First-principles data

With rev-vdW-DF2//r2SCAN+rVV10, we obtain for the reaction O-Si(NMe2)3* + H2O → O-Si(NMe2)2(OH)* + HNMe2 (co-reactant's ligand exchange; following O-H* + Si(NMe2)4 → O-Si(NMe2)3* + HNMe2; the grafted Si is bonded to one O of the surface) on α-cristobalite SiO2(101) with 4.9 single silanols per nm² (1.63 nm² cell) (remark: r2SCAN+rVV10 missed its lab check on barriers) a ΔE‡ relative to the adsorbed reactants of 1.12 eV, a saddle-point energy relative to the reactant asymptote of 0.45 eV and a reverse activation energy relative to the adsorbed products of 1.11 eV.
With HSE, we obtain for diffusion of interstitial C in sinoite (Si₂N₂O) (path: the lowest for long-range travel along one line, charge -2) (remark: a rival form or path lies close; not checked against measurements) an activation volume for migration (positive when the barrier increases with pressure) of -3.4 Å³, a rate of change of the diffusion barrier with equibiaxial tensile strain in the (001) plane of 117 meV/% and a strain coefficient of the migration energy under uniaxial tension along [100] of 45 meV/%.
With RPBE on rescaled r2SCAN geometries, we obtain for a free-standing 2 nm thick (101) film of Al3Zr (I4/mmm) (D023 structure, 41 atomic layers, both faces Al-terminated and cut 0.49 Å above the next Al layer, 300 K, current along [010]) (remark: not checked against measurements) a ballistic conductance per unit width for a Fermi level shift of -0.2 eV of 9.17 G₀/nm, a ballistic conductance per unit width for a Fermi level shift of -0.1 eV of 10.1 G₀/nm, a ballistic conductance per unit width for a Fermi level shift of +0.1 eV of 8.65 G₀/nm and a ballistic conductance per unit width for a Fermi level shift of +0.2 eV of 8.08 G₀/nm.
With ωB97X-D3(BJ), we obtain for the product complex of the gas-phase protolysis Ti(CH3CH(CH3)O)4 + HCl → Ti(CH3CH(CH3)O)3Cl + CH3CH(CH3)OH (singlet) a r_H–O (bond formed during the reaction) of 0.97 Å and a H-O MBO (bond formed on reaction) of 0.92.
Calculations on adsorbed PH₃ on Si-terminated Mo₅Si₃(110) with optB88-vdW//rev-vdW-DF2 (remark: the same calculation in rev-vdW-DF2 missed its lab check on binding energies) yield a harmonic Gibbs free energy of adsorption at 10 Pa and 200 °C of -0.08 eV, a harmonic Gibbs free energy of adsorption at 10 Pa and 300 °C of 0.17 eV and a harmonic Gibbs free energy of adsorption at 10 Pa and 400 °C of 0.41 eV.
With PBEsol on HSE06 geometries, we obtain for Mo on Al's site in wurtzite AlN (P63mc) (charge +1, spin 1, about C3v symmetry) a sum of Al atomic spin populations of 0.16 electrons, a sum of Mo atomic spin populations of 1.44 electrons and a sum of N atomic spin populations of 0.40 electrons.
With LAK ΔSCF on r2SCAN geometries, we obtain for an O atom (neighbours Ga at 1.86 Å (which has 4 O), Ga at 1.87 Å (4 O), Ga at 1.89 Å (4 O)) in a-InGaO (In:Ga = 1:5) (undefected host, quenched structure no. 5) (remark: not checked against measurements; a learned potential made the glass) an O 1s core-level binding energy shift relative to the O average in the defect-free film of 0.60 eV.
Calculations on the Se_F defect in rhombohedral AlF₃ with HSE (remark: an unsure finite-size correction; the carriers may be the host's own; a charge may not be stable; the host's gap may be too narrow; not checked against measurements) yield a transition level (+5/+4) above E_v of 0.68 eV and a transition level (+5/+4) below E_c of 9.87 eV.